When SrPbFeNbO6 (space group F-43m) is calculated with HSE06 (remark: not the ground state), the theoretical band gap is 2.79 eV.
When Li2Zn2AsP (space group Cm) (-1.2% uniaxial strain along [100]) is calculated with r²SCAN, the theoretical band gap is 1.30 eV.
We ran vdW-DF-cx on Cu2Ag3 (space group C2/m) and found that its theoretical band gap is 0.00 eV.
When ZnCd3S2Te2 (space group P3m1) (at 3 GPa) is calculated with r2SCANh, the theoretical band gap is 1.11 eV.
When Sn2Mn4Mg4SiGe (space group Imm2) is calculated with HSE06, the theoretical band gap is 0.00 eV.
We ran HISS on BiSnPd4 (space group F-43m) (on the lattice of Ag4SnBi) and found that its theoretical band gap is 0.00 eV.
We ran HSE06 on HgAg2GeS3Se (space group Cm) and found that its theoretical band gap is 1.06 eV.
We ran rSCAN on Sn3Mo2Ge (space group Fmm2) and found that its theoretical band gap is 0.00 eV.
When SnCdNa2Te4 (space group I-4) (on the lattice of Na2ZnSnTe4) is calculated with HSE06, the theoretical band gap is 2.02 eV.
When AuLa2Ge (space group Fm-3m) is calculated with HSE06, the theoretical band gap is 0.00 eV.
When SnGeO4 (space group Cmmm) (+3% biaxial strain in the (001) plane) is calculated with GW (G0W0@HSE06), the theoretical band gap is 3.29 eV.
We ran mBEEF on W4Zn3CdSe16 (space group P2) and found that its theoretical band gap is 0.00 eV.